## orthorhombic ZnCl₂
r2SCAN and r2SCAN+rVV10 results
remark: signs depend on the cell's orientation
electrons' part of the Pockels coefficient (r33): -0.67 pm/V
electrons' part of the Pockels coefficient (r23): 0.34 pm/V
electrons' part of the Pockels coefficient (r51): 0.38 pm/V
electrons' part of the Pockels coefficient (r13): 0.38 pm/V
electrons' part of the Pockels coefficient (r42): 0.33 pm/V

## SiTe₂ in No. 122
r2SCAN and r2SCAN+rVV10 results
remark: signs depend on the cell's orientation
electrons' part of the Pockels coefficient (r41): -4.27 pm/V
electrons' part of the Pockels coefficient (r63): -4.20 pm/V